Computed values

With DD-PBE0, we obtain for O interstitial in amorphous In-Ga-Zn-O (In:Ga:Zn = 1:4:1) (peroxide configuration when the defect charge is 0, one O coordinated to Ga at 1.95 and 2.09 Å, the other to Ga at 1.92 and 1.96 Å, Fermi energy at the conduction band edge, relative to ½O2) (remark: a learned potential made the glass; not checked against measurements, and a related check on crystals missed; one site in one model) an E^f (q = 0) of 1.34 eV and an E^f (q = -2) of -2.65 eV.

With rev-vdW-DF2, we obtain for BH2 adsorbed on Mo(110) precovered with 1.7 (CH3)3CN per nm² (1.75 nm² cell) (remark: this method missed its lab check on clean surfaces) a formation energy w.r.t. BH3(g) + H2(g) of -2.55 eV.

With r2SCAN-D4//ωB97X-D3(BJ), we obtain for the gas-phase dissociative ionization e⁻ + SnCl4(PH3) → SnCl3(PH3)⁺ + Cl + 2 e⁻ (remark: not checked against measurements) a thermochemical threshold E_th(0 K) of 10.42 eV.

Calculations on the ligand transfer O* + NbCl5 → O-NbCl4* + Cl*, which hands Cl to a top Si atom (originally bonded to 4 O) on amorphous SiO2 with 1.4 free OH groups per square nanometre (surface unit cell of 1.45 nm²) with ωB97M-V//r2SCAN+rVV10 (remark: not checked against measurements; a higher saddle may lie on the way; a lower path may exist; one patch of a glass that a learned potential made; the site is in a strained three-membered ring; the surface is metastable, as it has a lower form) yield an activation energy E_a, referenced to the adsorbed state of 0.88 eV, a TS energy relative to separated reactants of -0.15 eV, a barrier height for the reverse reaction of 1.68 eV and an overall barrier height, max(E_j − E_i) for state j after state i of 0.88 eV.

With rev-vdW-DF2, we obtain for adsorbed layer of H atoms on Al-terminated theta-CuAl2(001) (1.46 nm² surface supercell) (remark: not checked against measurements) a mean reaction energy per adsorbate for forming the adlayer from H2(g), at 21.9 nm⁻² of -0.06 eV.

Calculations on the reaction Ni(EtCp)2(g) + 3 AlH(CH3)2(g) → NiAl(s) + 2 Al(CH3)3(g) + 2 cyclo[C(CHCH3)CHCHCHCH](g) + 5/2 H2(g) with RPBE//rev-vdW-DF2 (remark: this method missed its lab check, putting depositions too far uphill) yield an electronic reaction energy ΔE_r of -1.45 eV, a thermodynamic driving force as ΔG of reaction at 200 °C, each gas at 1 bar of -3.06 eV, a thermodynamic driving force as ΔG of reaction at 300 °C, each gas at 1 bar of -3.34 eV and a thermodynamic driving force as ΔG of reaction at 400 °C, each gas at 1 bar of -3.63 eV.

With PBE0-D3(BJ)//ωB97X-D3(BJ), we obtain for the gas-phase dissociative ionization e⁻ + BHFCl → BHCl + F⁺ + 2 e⁻ (remark: not checked against measurements) a thermochemical threshold E_th(0 K) of 24.47 eV.

Calculations on monoclinic Hf0.5Zr0.5O2, space group P21/c, doped with beryllium (9.38% of cation sites) and containing 4.69% compensating oxygen vacancies (fully relaxed, single Zr15Hf14Be3O61 SQS) with DFT (PBEsol) (remark: not checked against measurements) yield a smallest of the three pseudocubic lattice parameters of 5.121 angstrom, a second-longest pseudocubic lattice parameter of 5.159 angstrom and a largest pseudocubic lattice parameter of 5.295 angstrom.

Calculations on the reaction Ir(acac)* → Ir* + acac* on Ir(211) (acac: acetylacetonate) with harmonic transition-state theory on r2SCAN+rVV10//rev-vdW-DF2 (remark: the same calculation in rev-vdW-DF2 missed its lab check on barriers; the saddle is mainly another motion than the bond's breaking) yield a log10(k_f/s⁻¹) at 200 °C of 5.6, a log10(k_f/s⁻¹) at 300 °C of 6.9, a log10(k_f/s⁻¹) at 400 °C of 7.8 and a log10(k_rev/s⁻¹) at 300 °C, per site at unit coverages of 5.7.

With HSE06 on r2SCAN geometries, we obtain for an O atom (bonded to 2 In and 1 Ga; 3.87 Å from the defect) at interstitial H (charge -1; as H on metal; nearest metals In at 1.7 Å, Ga at 3.1 Å, Ga at 3.5 Å, Zn at 3.7 Å and Ga at 3.7 Å) in low-density a-InGaZnO4 model with ρ = 5.24 g·cm⁻³ (remark: such values missed their lab check; a learned potential made the glass; usually not the lowest form at this charge) a ¹⁷O NMR quadrupolar coupling parameter C_Q of 4.18 MHz.

Calculations on the reaction Ni(tmeda)Cl* → NiCl* + tmeda* on Ni-terminated δ-Ni2Si(100) (axes b < a < c) (tmeda: tetramethylethylenediamine) with harmonic transition-state theory on RPBE//rev-vdW-DF2 (remark: the barrier may be far too high, as the path may not begin at the reactant's lowest pose) yield a log10(k_f/s⁻¹) at 200 °C of 9.2, a log10(k_f/s⁻¹) at 300 °C of 9.9, a log10(k_f/s⁻¹) at 400 °C of 10.3 and a log10(k_rev/s⁻¹) at 300 °C, per site at unit coverages of 5.8.

Calculations on an isolated neutral N–Mn atom pair (state: lowest found, energy reference: free atoms) with scalar-relativistic Hartree-Fock (remark: not checked against measurements) yield a pair interaction energy at an interatomic distance of 0.9 Å of 36.62 eV, a pair interaction energy at an interatomic distance of 1 Å of 22.66 eV, a pair interaction energy at an interatomic distance of 1.1 Å of 14.85 eV, a pair interaction energy at an interatomic distance of 1.2 Å of 10.08 eV, a pair interaction energy at an interatomic distance of 1.3 Å of 6.861 eV and a pair interaction energy at an interatomic distance of 1.4 Å of 4.447 eV.

With r2SCAN+rVV10, we obtain for CO2 adsorption on Si0.5Ge0.5(100), each dimer OH-terminated at Si and H-terminated at Ge, in an alternating (zigzag) arrangement along the row (molecular adsorption, coverage 0.82 nm⁻²) (remark: one random arrangement of the alloy; at best metastable, as a reacted form is lower in r2SCAN+rVV10) a shortest hydrogen bond donated by surface O-H groups, H···O distance of 2.01 angstrom and a largest adsorption-induced change in C-O bond length of 0.005 angstrom.

With r2SCAN with a full core hole, we obtain for an O atom (of a hydroxyl; neighbours Zn at 1.94 Å (which has 5 O), In at 2.11 Å (5 O); H at 1.017 Å; 1.02 Å from the defect) at interstitial H (charge +1; as a hydroxyl; nearest metals Zn at 2.3 Å, In at 2.4 Å, Ga at 2.5 Å, Zn at 2.7 Å and In at 3.0 Å) in In-Ga-Zn oxide (amorphous, 4:2:3 metal atomic ratio) (spectrum broadened by 1 eV, photon energies calibrated using the experimental ZnO peak) (remark: such values missed their lab check; a learned potential made the glass; includes a lasting rearrangement of the glass) an O K-edge absorption onset at a cross section of 0.25 Mb of 533.13 eV, an E_centroid (O K-edge XAS, 528–548 eV) of 539.61 eV, a X-ray absorption peak energy E_p (O K edge, 1st of 3 peaks) of 535.0 eV, an O K-edge absorption peak energy (2nd of 3 peaks) of 537.4 eV and an O K-edge XANES peak position (peak 3 of 3) of 540.2 eV.

Calculations on the reaction C2* → 2 C* on Si-terminated ZrSi2(021) (axes c < a < b) with rev-vdW-DF2 (remark: this method missed its lab check; a much lower path may exist) yield an activation energy from the adsorbed reactant of 2.14 eV.

Calculations on Cr on Ga's site in zinc-blende GaSb (F-43m) with r2SCAN+rVV10 with HSE06 band edges (remark: a further charge may be stable; this method missed its lab check) yield a highest stable charge q of 0.00 e and a q_min (lowest stable charge state) of -1 e.

With r2SCAN + a Boltzmann size-effect model, we obtain for L12 ZrIr3 (Pm-3m) ((111) top surface, current in that plane and perpendicular to [10-1], single crystal with fully diffuse surfaces) (remark: not checked against measurements; its bulk resistivity comes from a calculation that missed its lab check) a square-wire resistivity at 295 K and 5 nm linewidth of 26.1 μΩ-cm, a square-wire resistivity at 295 K and 10 nm linewidth of 17.7 μΩ-cm and a square-wire resistivity at 295 K and 20 nm linewidth of 13.4 μΩ-cm.

With optB88-vdW//rev-vdW-DF2, we obtain for Al(CH3)2Cl on the (211) surface of rhodium (remark: the same calculation in rev-vdW-DF2 missed its lab check; some starts fell apart, so it may be short-lived) an E_ads (negative if bound) of -2.47 eV and a formation energy referenced to solid Al and gas-phase CH4, HCl and H2 of -2.54 eV.

Calculations on aniline adsorbed on Ru(0001), with a quarter layer of O in hcp hollows (2×2) (coverage 0.99 per nm², intact) with rev-vdW-DF2 (remark: not checked against measurements) yield an adsorption energy E_ads (negative = exothermic) of -1.56 eV.

With transition-state theory on optB88-vdW//r2SCAN+rVV10, we obtain for tricarbonyl(cycloheptatriene)molybdenum adsorbed on a full inhibitor layer of (dimethylamino)trimethylsilane (bound by SiMe3(NMe2) → SiC5H14N* + ½ H2; 2.0 per nm²) on clean W(110) (1.48 nm² slab cell, gas phase at 10 Pa) (remark: not checked against measurements; with estimated vibrations) a log10 of the fractional coverage of physisorbed or chemisorbed intact molecules in equilibrium with the gas at 250 °C, not counting reactions of -7.2.

With optB88-vdW//rev-vdW-DF2, we obtain for the reaction Al(iPr-amd)* → Al* + iPr-amd* on Co(0001) (iPr-amd: N,N'-diisopropylacetamidinate) (remark: the same calculation in rev-vdW-DF2 missed its lab check; DFT didn't follow the whole path) an activation energy from the adsorbed reactant of 1.52 eV.

Calculations on the reaction SiH2CH3* + H* → SiH2* + CH4(g) (elimination from an adsorbed fragment; the group's CH3 leaves with the other site's H) at two bonded surface atoms (Si-SiH2CH3 and Si-H) on otherwise hydrogen-covered (110) surface of silicon (1.25 nm² surface cell) with transition-state theory on HSE06-D3(BJ)//r2SCAN+rVV10 with a ωB97M-V cluster correction (remark: not checked against measurements) yield a log_10 of the elementary rate constant k in s⁻¹ for passage over the barrier at T = 400 °C of -8.5, a log_10 of the elementary rate constant k in s⁻¹ for passage over the barrier at T = 600 °C of -3.4, a log_10 of the elementary rate constant k in s⁻¹ for passage over the barrier at T = 800 °C of -0.2 and a log_10 of the elementary rate constant k in s⁻¹ for passage over the barrier at T = 1000 °C of 2.0.

With scalar-relativistic r2SCAN, we obtain for an isolated neutral V–Rb atom pair (lowest-energy state found, separate α and β spatial orbitals) an expectation value of S² at a separation of 0.6 Å of 2.02, an expectation value of S² at a separation of 0.7 Å of 0.00, an expectation value of S² at a separation of 0.8 Å of 0.00, an expectation value of S² at a separation of 0.9 Å of 2.01, an expectation value of S² at a separation of 1 Å of 6.01 and an expectation value of S² at a separation of 1.1 Å of 6.01.

With RPBE, we obtain for copper substituted for silicon at the (114)[1-10] symmetrical tilt grain boundary in C11b-structured WSi2 (solute coverage of one atom per 0.82 nm²) (remark: not checked against measurements) a free-surface minus interface segregation energy per solute atom (Rice-Wang, negative = embrittling), with the most stable site on either fracture surface of 0.61 eV.

With RPBE//rev-vdW-DF2, we obtain for CH2CCH adsorbed on Co/Si-terminated CoSi2(110) (remark: the same calculation in rev-vdW-DF2 missed its lab check) a formation energy w.r.t. CH4(g) + H2(g) of 4.14 eV.

With harmonic transition-state theory on optB88-vdW//rev-vdW-DF2, we obtain for TiBr* + H* → Ti* + HBr* on the aluminum-terminated (110) surface of Al3Ti (remark: the same calculation in rev-vdW-DF2 missed its lab check on barriers; the program warned about an electronic state; a lower minimum lies just before the saddle; the saddle is mainly another motion than the bond's breaking) a 200 °C forward rate constant per site at unit coverages, log10(k/s⁻¹) of -12.4, a 300 °C forward rate constant per site at unit coverages, log10(k/s⁻¹) of -7.8 and a 400 °C forward rate constant per site at unit coverages, log10(k/s⁻¹) of -4.5.

With r2SCAN+rVV10, we obtain for the reaction H(g) → H(surface) on H-covered Cu(110) at a coverage of 8.4 H atoms/nm², starting from the clean surface (surface unit cell of 0.72 nm²) (remark: this method missed its lab check) an average ΔE of reaction over the coverage range from zero to the present coverage of -2.64 eV.

Calculations on aqueous-phase scission of the silicon–nitrogen bond in Si(NH2)3-N(CH3)2 (a molecular model for SiCN) by the F⁻ ion (3 additional explicit water molecules, 1 M etchant, associative mechanism) with ωB97M-V/SMD//B3LYP-D4 (remark: this method missed its lab check; ωB97M-V's Si-N barriers are far below those from measured etch rates) yield a ΔG‡ at 25 °C (maximum rise in G from the reactants or any prior minimum) of 70.9 kJ/mol, a common logarithm of the transition-state theory (TST) rate per bond per second in 1 molar etchant at 25 °C of 0.4 and a log_10 of the per-bond second-order Eyring rate constant (M⁻¹ s⁻¹) at 25 °C in the dilute limit of 0.4.

With r2SCAN-D4//ωB97X-D3(BJ), we obtain for the gas-phase ion-pair formation e⁻ + SeMe(vinyl) → SeMe⁻ + C2H3⁺ + e⁻ (remark: not checked against measurements) a thermochemical threshold E_th(0 K) of 10.08 eV.

Calculations on the etch step *NH + HCl(g) → Cl (on 1 Ga) + *NH-H (HCl splitting its H-Cl bond) on GaN(10-10), with one F on each top Ga and one H on each top N (0.99 nm² cell) with r2SCAN+rVV10 yield a HOMO level of the slab before the etch step (E_vac = 0) of -8.09 eV, a lowest unoccupied level of the slab relative to the vacuum level before reaction of -5.20 eV and a change in surface-normal dipole per cell at the TS vs. the pre-reaction surface (outward positive) of -0.07 e Å.

Calculations on the aqueous cleavage of the Si-N bond of Si(NH2)3-N(SiH3)2 (a cluster model of silicon nitride) by water (helped by H2PO4⁻) (3 further explicit waters, etchant at 1 mol/L, associative path) with ωB97M-V/SMD//B3LYP-D4 (remark: this method missed its lab check; the change with temperature is unreliable; probably overstates the barrier, as another protonated group would leave first; a lower path may exist; ωB97M-V's Si-N barriers are far below those from measured etch rates) yield a ΔG‡ at 80 °C (maximum rise in G from the reactants or any prior on- or off-path minimum) of 122.3 kJ/mol, a common logarithm of the transition-state theory (TST) rate per bond per second in 1 molar etchant at 80 °C of -5.2, a ΔG‡ at 160 °C (maximum rise in G from the reactants or any prior on- or off-path minimum) of 120.7 kJ/mol and a common logarithm of the transition-state theory (TST) rate per bond per second in 1 molar etchant at 160 °C of -1.6.

Calculations on Heusler ScAg2In (DFT-r2SCAN optimised crystal structure) with DFT (PBEsol) yield a ⟨v_F⟩ of 6.50 ×10⁵ m/s.